Calculated properties

RPBE//rev-vdW-DF2 run on MoCl4* dissociation to MoCl3* + Cl* on H/Mo(110) with 10.7 H atoms/nm², surface cell area 1.12 nm² finished: energy of the transition state relative to the gas-phase reactant = -1.88 eV, energy of the transition state less that on the clean surface, both relative to the gas = 1.56 eV
r²SCAN+rVV10//rev-vdW-DF2 run on reaction Ru(C6H6)(chd)* → Ru(chd)* + C6H6* on Ru(0001) precovered with 7.5 H per nm², 1.59 nm² cell, chd: 1,3-cyclohexadiene (remark: the same calculation in rev-vdW-DF2 missed its lab check on clean surfaces' barriers; the path may rise further; any barrier to entering the layer is left out; only an estimate, as no saddle converged) finished: energy of the transition state relative to the gas-phase reactant = -0.97 eV